First-principles data

* zinc-blende GaP (F-43m), Cl substituting for P, 1 in 16: r2SCAN+SOC (remark: doubtful: it includes the strain energy of another functional's geometry) ΔE_sub 2.4 eV
* C15 NbCr2 (Fd-3m), Si-on-Cr substitution, sublattice concentration 1/16: PBEsol ΔE_sub -1.9 eV
* Mg2VNi9 (P4/mmm), Ti substituting for V, 1 in 4: r2SCAN+rVV10 (remark: doubtful: it includes the strain energy of another functional's geometry) ΔE_sub -0.8 eV
* low cristobalite (silica), Ir-on-Si substitution, sublattice concentration 1/8: HSE06 ΔE_sub 9.0 eV
* AsS2 (P2_1), vanadium-on-As substitution (site 3 of 4), sublattice concentration 1/8: r2SCAN-L (remark: doubtful: it includes the strain energy of another functional's geometry) ΔE_sub -1.2 eV
* In4Ga2P3Sb3 (P1), Ge-on-In substitution (site 2 of 2), sublattice concentration 1/8: HSE06 (remark: doubtful: it includes the strain energy of another functional's geometry) ΔE_sub 1.4 eV
* tetragonal silicon disulfide (I-42d), Bi-on-Si substitution, sublattice concentration 1/16: vdW-DF-cx (remark: doubtful: it includes the strain energy of another functional's geometry) ΔE_sub 2.9 eV
* PtPd5GeSi2 (Amm2), Cd substituting for Pd (site 3 of 3), 1 in 20: r2SCAN+SOC (remark: doubtful: it includes the strain energy of another functional's geometry) ΔE_sub 1.1 eV
* zinc aluminum telluride (ZnAl2Te4) (P-42m), Ga-on-Al substitution, sublattice concentration 1/8: r2SCAN ΔE_sub 0.4 eV
* Zr5BSn3 (P6_3/mcm), Bi-on-Sn substitution, sublattice concentration 1/12: OFR2 (remark: doubtful: it includes the strain energy of another functional's geometry) ΔE_sub 0.3 eV
* Cd3Hg2Se4Te (P1), Cu substituting for Hg (next to 2 Se and 2 Te), 1 in 6: r2SCAN+D3(BJ) (remark: doubtful: it includes the strain energy of another functional's geometry) ΔE_sub 0.5 eV
* Ga6AlP4As3 (Imm2), Si-on-P substitution (site 2 of 4), sublattice concentration 1/8: PBEsol ΔE_sub 1.6 eV
* BaLaTe2 (P4/mmm), Se-on-Te substitution (next to 4 Ba and 2 La), sublattice concentration 1/16: r2SCAN+SOC ΔE_sub -0.6 eV
* MgPtCuIn (F-43m), Pd substituting for Cu, 1 in 8: r2SCAN ΔE_sub -1.1 eV
* strontium zinc oxide (SrZnO2) (P3_121), N-on-O substitution, sublattice concentration 1/18: r2SCAN+D3(BJ)-ATM ΔE_sub 4.9 eV
* Pd5InSb (P4/mmm), Co-on-Pd substitution (12-fold site), sublattice concentration 1/20: r2SCAN ΔE_sub 1.3 eV
* B2 PdAl (Pm-3m), Cd-on-Pd substitution, sublattice concentration 1/16: r2SCAN (remark: doubtful) ΔE_sub 2.4 eV
* Sc3AsTe (P2_1/m), La-on-Sc substitution (12-fold site), sublattice concentration 1/18: r2SCAN ΔE_sub -0.3 eV
* monoclinic lanthanum tantalate, Ba-on-La substitution, sublattice concentration 1/4: r2SCAN ΔE_sub 4.4 eV
* HfGa2-type TiAl2, W-on-Ti substitution, sublattice concentration 1/8: HSE06 ΔE_sub 1.5 eV
* yttrium hexaboride (YB6) (Pm-3m), Sb-on-Y substitution, sublattice concentration 1/8: HSE06 ΔE_sub 7.3 eV
* W3MoS5Te3 (P3m1), Sc substituting for W (site 1 of 3), 1 in 9: LAK (remark: doubtful: it includes the strain energy of another functional's geometry) ΔE_sub -0.9 eV
* AlB3P3As (Pm), Te-on-As substitution, sublattice concentration 1/8: r2SCAN+D3(BJ)-ATM ΔE_sub 2.4 eV
* barium zinc pyrophosphate (BaZnP2O7) (P-1), Sr-on-Ba substitution, sublattice concentration 1/4: BEEF-vdW (remark: doubtful: it includes the strain energy of another functional's geometry) ΔE_sub 0.3 eV
* indium nitride (InN) (F-43m), Er-on-In substitution, sublattice concentration 1/16: MS-PBEl (remark: doubtful: it includes the strain energy of another functional's geometry) ΔE_sub -2.5 eV
* Ca2Pt2Ga (P-1), Al-on-Ga substitution, sublattice concentration 1/6: BEEF-vdW (remark: doubtful: it includes the strain energy of another functional's geometry) ΔE_sub -0.2 eV
* ZrTiSe4 (P2/m), C-on-Se substitution (next to 1 Ti and 2 Zr), sublattice concentration 1/16: r2SCAN+rVV10 ΔE_sub 4.2 eV
* CoAl2S4 (I41/amd), Ge substituting for Al, 1 in 8: r2SCAN+rVV10 (remark: not the ground state) ΔE_sub 2.7 eV
* CuAl2-type Ta2Ni (I4/mcm), Li-on-Ni substitution, sublattice concentration 1/8: LDA (remark: doubtful: it includes the strain energy of another functional's geometry) ΔE_sub 2.4 eV
* Ba2AgAuSb2 (P-6m2), Sn-on-Sb substitution (next to 3 Ag), sublattice concentration 1/8: PET-OMat-S (machine-learned potential) ΔE_sub 0.9 eV
* W3MoS2Se6 (Cm), Ta-on-W substitution (next to 6 Se), sublattice concentration 1/6: vdW-DF-cx (remark: doubtful: it includes the strain energy of another functional's geometry) ΔE_sub -0.7 eV
* MgY2Zn3 (P-3m1), Ti substituting for Y (site 3 of 3), 1 in 12: SevenNet-0 (machine-learned potential) ΔE_sub 0.9 eV